At the DFT-r2SCAN level, Ti6C3N2 (C2/m) shows an average DOS within approximately ±0.4 eV of the Fermi level of 0.346 states/eV per atom. At the DFT-HSE06 level, a (001) film of PtCu2 (about 11 Å thick, with Fe for the outermost Cu) shows a computed E_gap of 0.0 eV. According to DFT-r2SCAN, a neutral V vacancy in VMo6 (R-3m) (28-atom cell) has an average DOS within approximately ±0.4 eV of the Fermi level of 0.618 states/eV per atom. According to DFT-HSE06, CuAg3TiTe4 (I222) has a density of 6.162 g/cc, a mean nearest-neighbour distance of 2.649 Å, a lattice constant a of 6.152 Å, a unit-cell parameter b of 6.442 Å, a c-axis lattice parameter of 12.86 Å and a mean bond length at the Cu site for 4-fold coordination of 2.580 Å. According to DFT-HSE06, MgSc6Cu5 (Cmmm) has an average DOS within approximately ±0.4 eV of the Fermi level of 0.577 states/eV per atom. According to DFT-HSE06, a (0 1 0)-oriented MgCd3S3Se surface (Cm) (4.1 Å film) has a computed E_gap of 3.3 eV. According to TASK, a Te_Nb center in monoclinic wolframite ScNbO4 (1 in 4) has a net spin magnetization integrated over the cell of 1.001 μ_B and a maximum site-projected spin moment of 0.216 μ_B. At the DFT-PBEsol level, the (110) surface of HfTaAg (P4/nmm) (14.4 Å film) shows an average DOS within approximately ±0.2 eV of the Fermi level of 0.866 states/eV per atom. According to r2SCAN+SOC, a (0 1 0)-oriented Ca2SnSe4 surface (Pbam) (17.5 Å film) has a valence band maximum below the vacuum level of 5.4 eV. At the DFT-r2SCAN level, a (001) film of Ca3Ni4In4 (about 8 Å thick (on the ordered crystal's own axes)) shows a computed E_gap of 0.0 eV. At the DFT-PBEsol level, a Hf_Zr center in ZrTi2InB (P2/m) (1 in 6) shows an average DOS within approximately ±0.4 eV of the Fermi level of 0.684 states/eV per atom. According to DFT-r2SCAN, the (11-20) surface of Cd3Hg2Se5 (R3m) (8.6 Å film) has a surface formation energy of 0.3 J/m². According to DFT-PBEsol, a V_Zr^0 center in Al4Hf2ZrC6 (R-3m) (52-atom cell, from the pure elements) has an E_f of 9.8 eV. At the HISS level, Sc2TeS (P6_3/mmc) shows a computed E_gap of 0.0 eV. At the HISS level, a (0 1 0)-oriented ScAgF4 surface (P2_1/c) (5.2 Å film) shows a valence band maximum below the vacuum level of 8.6 eV. According to DFT-r2SCAN, B substituting for C in Ta4NbC4 (I4/m) (1 in 16) has an average DOS within approximately ±0.4 eV of the Fermi level of 0.339 states/eV per atom.